Computed values

compound  system  theory  remark  result
amorphous InGaZnO4  Ga atom (bonded to 5 O; 2.88 Å from the defect) at interstitial H (charge -1; as a hydroxyl; nearest metals Zn at 2.5 Å, Zn at 2.6 Å, In at 2.6 Å, In at 2.8 Å and Ga at 2.9 Å)  r2SCAN  such values missed their lab check; a learned potential made the glass; metals trap two of the electrons, and in HSE06 such forms are almost never as stable as charge +1; includes a lasting rearrangement of the glass  ⁷¹Ga quadrupolar coupling constant C_Q -25.1 MHz; EFG tensor asymmetry 0.20
amorphous Ga2O3  Ga atom (bonded to 4 O; 3.29 Å from the defect) at an O vacancy holding two H (charge 0; as two H on metals; the missing O was bonded to 4 Ga; nearest metals Ga at 1.8 Å, Ga at 2.1 Å, Ga at 2.2 Å, Ga at 2.3 Å and Ga at 3.2 Å)  HSE06 on r²SCAN geometries  such values missed their lab check; a learned potential made the glass  ⁷¹Ga quadrupolar coupling constant C_Q 9.3 MHz
amorphous In-Ga-Zn oxide (In:Ga:Zn = 1:1:2)  Ga atom (bonded to 4 O at 1.80 to 1.92 Å) (the lower in coupling of 2 such), defect-free, quenched sample 2  r2SCAN  such values missed their lab check; a learned potential made the glass  ⁷¹Ga quadrupolar coupling constant C_Q 22.9 MHz; EFG tensor asymmetry 0.17
amorphous 1:4:1 indium-gallium-zinc oxide  Ga atom (bonded to 4 O; 3.77 Å from the defect) at an O vacancy holding one H (charge +1; as H on metal; the missing O was bonded to 3 Ga; nearest metals Ga at 1.8 Å, Ga at 2.3 Å, Ga at 2.8 Å, Ga at 3.0 Å and Ga at 3.1 Å)  HSE06 on r²SCAN geometries  such values missed their lab check; a learned potential made the glass  ⁷¹Ga quadrupolar coupling constant C_Q 25.0 MHz
amorphous 2:1:1 indium-gallium-zinc oxide  Ga atom (bonded to 4 O at 1.83 to 1.90 Å) (the higher in coupling of 2 such), defect-free, quenched sample 7  r²SCAN with semicore states  such values missed their lab check; a learned potential made the glass  ⁷¹Ga quadrupolar coupling constant C_Q 20.8 MHz